| Crystal | Symmetry | Functional | ΔEf [eV per atom] |
|---|---|---|---|
| In₂SiGeO₇ | Cm | DFT-PBEsol | -2.03 |
| YIn3O6 | Pc | DFT-r2SCAN | -2.31 |
| ordered La₂S₁.₅Se₁.₅ | Pmc2₁ | DFT (LDA) | -2.18 |
| WAl5 | P6322 | DFT (LDA) | -0.17 |